Simulation summary

With r2SCAN+rVV10 and r2SCAN, we obtain for CdMg2Se2Te [Cmc2_1] a maximum longitudinal piezoelectric modulus e of 0.33 C/m², a largest longitudinal piezoelectric modulus d of 7.5 pC/N, a maximum shear piezoelectric coefficient d of 12.4 pC/N, an absolute value of the hydrostatic piezoelectric modulus dh of 0.1 pC/N, a max. longitudinal piezo voltage constant g of 97.3 mV m/N and a max. coupling kt² of 1.9 %.
With r2SCAN meta-GGA, we obtain for BaF4H2O2Te [Pmn2_1] a maximum longitudinal piezoelectric modulus e of 0.30 C/m², a largest longitudinal piezoelectric modulus d of 11.4 pC/N, a maximum shear piezoelectric coefficient d of 24.8 pC/N, an absolute value of the hydrostatic piezoelectric modulus dh of 2.5 pC/N, a max. longitudinal piezo voltage constant g of 104 mV m/N and a max. coupling kt² of 1.5 %.
With r2SCAN meta-GGA, we obtain for CaO7Ti2Zn2 [Imm2] a maximum longitudinal piezoelectric modulus e of 1.42 C/m², a largest longitudinal piezoelectric modulus d of 14.6 pC/N, a maximum shear piezoelectric coefficient d of 19.0 pC/N, an absolute value of the hydrostatic piezoelectric modulus dh of 6.3 pC/N, a max. longitudinal piezo voltage constant g of 123 mV m/N and a max. coupling kt² of 12.4 %.
Calculations on AgNi2O6Ru [R3] with r2SCAN+U and HSE06 yield a maximum longitudinal piezoelectric modulus e of 0.83 C/m², a largest longitudinal piezoelectric modulus d of 3.9 pC/N, a maximum shear piezoelectric coefficient d of 7.0 pC/N, an absolute value of the hydrostatic piezoelectric modulus dh of 3.2 pC/N, a max. longitudinal piezo voltage constant g of 14.9 mV m/N and a max. coupling kt² of 1.1 %.
With r2SCAN+rVV10 and r2SCAN, we obtain for AsIn3Se2Te [Cm] a maximum longitudinal piezoelectric modulus e of 0.36 C/m², a largest longitudinal piezoelectric modulus d of 6.2 pC/N, a maximum shear piezoelectric coefficient d of 8.9 pC/N, an absolute value of the hydrostatic piezoelectric modulus dh of 4.5 pC/N, a max. longitudinal piezo voltage constant g of 61.8 mV m/N and a max. coupling kt² of 2.1 %.
Calculations on FeO3Ti [Cc] with r2SCAN+U and HSE06 yield a maximum longitudinal piezoelectric modulus e of 3.28 C/m², a largest longitudinal piezoelectric modulus d of 24.2 pC/N, a maximum shear piezoelectric coefficient d of 45.0 pC/N, an absolute value of the hydrostatic piezoelectric modulus dh of 8.8 pC/N, a max. longitudinal piezo voltage constant g of 75.8 mV m/N and a max. coupling kt² of 16.3 %.
With r2SCAN meta-GGA, we obtain for CaO11Ta4 [P6_322] a maximum longitudinal piezoelectric modulus e of 0.00 C/m², a largest longitudinal piezoelectric modulus d of 0.0 pC/N, a maximum shear piezoelectric coefficient d of 3.0 pC/N, an absolute value of the hydrostatic piezoelectric modulus dh of 0.0 pC/N, a max. longitudinal piezo voltage constant g of 0.0 mV m/N and a max. coupling kt² of 0.0 %.
Calculations on InSeTeY [R3m] with r2SCAN+rVV10 and r2SCAN yield a maximum longitudinal piezoelectric modulus e of 0.98 C/m², a largest longitudinal piezoelectric modulus d of 17.1 pC/N, a maximum shear piezoelectric coefficient d of 26.5 pC/N, an absolute value of the hydrostatic piezoelectric modulus dh of 30.2 pC/N, a max. longitudinal piezo voltage constant g of 71.8 mV m/N and a max. coupling kt² of 7.2 %.